Simulation summary

When La on Hf's site next to interstitial Li in monoclinic HfO2 (space group P21/c) (charge +1, spin 1/2, about C1 symmetry, nucleus: Hf with 7 O at 2.01 to 2.21 Å, 2.21 Å from the atom with the most spin) is calculated with r²SCAN on HSE06 geometries (remark: the isotropic part lacks core polarization), the isotropic hyperfine coupling constant of ¹⁷⁷Hf is -10.1 MHz and the axial part (A∥ − A_iso)/2 of the ¹⁷⁷Hf hyperfine tensor is -0.40 MHz.